uncovered monoclinic ZrO2 (-111), top Zr atom (originally bonded to 6 O) carrying 2 SCH3 (the surface has 2 H on its O atoms), 1.33 nm² cell | r2SCAN+rVV10 (remark: a state may be metastable) | Bader partial charge on the zirconium atom: 2.58 e | overall QTAIM (Bader) charge of the ligands: -1.19 e | outward movement of the Zr atom: 0.05 Å | d_min(Zr–surface): 2.09 Å | number of bonds still linking the Zr atom to the surface: 5